1. L21 Ru$_{2}$FeSi, (211) facet: r²SCAN surface energy γ 2.78 J m⁻²
2. KPrSnTeSe2 (space group P3m1), (11-20) surface: r2SCAN+rVV10 surface energy γ 0.65 J m⁻²
3. wolframite-type ScTaO$_{4}$ (space group P2/c, #13), (11$\bar{1}$) facet: r²SCAN surface energy γ 1.15 J m⁻²
4. ordered W$_{0.5}$Mo$_{0.5}$TeS (space group Pmma, #51), (100) facet: r2SCAN+rVV10 surface energy γ 0.19 J m⁻²
5. CrO$_{3}$ (space group Pnma, #62), (011) facet, no spin: r2SCAN+rVV10 surface energy γ 0.30 J m⁻²
6. TaW (space group P4/nmm, #129), (101) facet: r²SCAN surface energy γ 3.43 J m⁻²
7. Fe$_{4}$CoAlSi$_{4}$ (space group P4mm, #99), (112) facet: r²SCAN surface energy γ 2.07 J m⁻²
8. ScAlBr$_{6}$ (space group R3, #146), (10$\bar{1}$4) facet: r2SCAN+rVV10 surface energy γ 0.24 J m⁻²
9. TbScSe$_{2}$ (space group R$\bar{3}$m, #166), (10$\bar{1}$4) facet: r²SCAN surface energy γ 0.49 J m⁻²
10. Ge4TeO11 (space group P-1), (110) surface: r²SCAN surface energy γ 1.10 J m⁻²
11. GdMnNi$_{2}$Cu$_{2}$ (space group Imm2, #44), (211) facet: r²SCAN surface energy γ 1.64 J m⁻²
12. Zn(OH)$_{2}$·H$_{2}$O (space group P1, #1), (01$\bar{1}$) facet: r²SCAN surface energy γ 0.28 J m⁻²
13. orthorhombic Ga2Se3 (space group Imm2), (130) surface: r2SCAN+rVV10 surface energy γ 0.48 J m⁻²
14. Cu$_{6}$Mn$_{13}$Ga$_{5}$Te$_{24}$ (space group C222, #21), (110) facet: r2SCAN+rVV10 surface energy γ 0.49 J m⁻²
15. Tl2LuSc5Te10 (space group C2/m), (20-1) surface: r²SCAN (remark: perhaps lowered by a distortion) surface energy γ 0.36 J m⁻²
16. Sc$_{2}$CuZn (space group Fm$\bar{3}$m, #225), (331) facet: r2SCAN+rVV10 surface energy γ 1.69 J m⁻²
17. TlGeTe$_{2}$ (space group I4/mcm, #140), (312) facet: r2SCAN+rVV10 surface energy γ 0.34 J m⁻²
18. Tc5Si3 (space group Pbam), (031) surface: r²SCAN surface energy γ 1.96 J m⁻²
19. BaCa$_{2}$WO$_{6}$ (space group R3, #146), (11$\bar{2}$6) facet: r2SCAN+U surface energy γ 1.09 J m⁻²
20. ZnIn$_{2}$SnAs$_{4}$ (space group I$\bar{4}$, #82), (121) facet: r2SCAN+rVV10 surface energy γ 0.79 J m⁻²
21. HfTi$_{2}$Nb$_{3}$ (space group C2/m, #12), (30$\bar{1}$) facet: GGA-PBEsol surface energy γ 2.03 J m⁻²
22. Hf2Zr6Ta2O21 (space group Ima2), (411) surface: r²SCAN surface energy γ 1.69 J m⁻²
23. CsW$_{2}$(NO$_{2}$)F$_{14}$ (space group P$\bar{1}$, #2), (10$\bar{2}$) facet: r2SCAN+rVV10 (remark: perhaps lowered by a distortion) surface energy γ 0.18 J m⁻²
24. Li$_{2}$Rh$_{2}$H$_{3}$ (space group Cmmm, #65), (201) facet: r²SCAN surface energy γ 1.20 J m⁻²
25. X2-Y$_{2}$SiO$_{5}$, (11$\bar{1}$) facet: r²SCAN surface energy γ 1.28 J m⁻²
26. HgAl$_{2}$SiAs$_{4}$ (space group Pmn2$_{1}$, #31), (120) facet: r²SCAN surface energy γ 0.57 J m⁻²
27. MoO3 (space group Pc), (012) surface: r²SCAN surface energy γ 0.29 J m⁻²
28. GaSn2Br5 (space group I4/mcm), (102) surface: r2SCAN+rVV10 surface energy γ 0.19 J m⁻²
29. Gd2Ir3Zn (space group R-3m), (0001) surface: r²SCAN surface energy γ 1.70 J m⁻²
30. Li$_{2}$MgMn$_{3}$GeAs$_{2}$ (space group P4/nmm, #129), (001) facet: r²SCAN surface energy γ 0.38 J m⁻²
31. TbReCo (space group Cmcm), (001) surface: r²SCAN surface energy γ 1.74 J m⁻²
32. FeNiAs$_{6}$ (space group Pn$\bar{3}$, #201), (301) facet, no spin: r²SCAN surface energy γ 1.18 J m⁻²